DFT results

crystal  system  theory  remark  result
amorphous SiO2 with 4.1 OH/nm²  band of the antisymmetric Mo-Cl stretch of Cl bonded to Mo (one mode per cell) at the reacting site before the step O-H* + (O)2MoCl3* → (O)3MoCl2* + HCl (earlier: MoCl5 binds at O-H and loses Cl as HCl, then the grafted group loses Cl as HCl to another O-H), lateral cell size 1.5 nm²  r²SCAN+rVV10  such values missed their lab check in r2SCAN+rVV10; one small patch, and a learned potential made the glass; noisy force constants; less sure, as it couples to atoms that were held  harmonic wavenumber 356 1/cm; vibrational wavenumber in the harmonic approximation with hydrogen exchanged for deuterium 348 1/cm
aminated m-HfO2(001) with 3.8 bridging NH2/nm² and 3.8 bridging OH/nm²  surface O atom (bonded to 2 Hf, and to B of the adsorbate; 0.2 Å below the adsorbate-free surface's top heavy atom) beside intact adsorbed BCl3, coverage 0.95 × 10¹⁴ cm⁻²  r²SCAN+rVV10  the surface is metastable, as it has a lower form  smallest bond length d(O–Hf) 2.16 angstrom; maximum O–Hf bond length 2.17 angstrom; interatomic distance of the O-B bond (substrate to adsorbate) 1.41 angstrom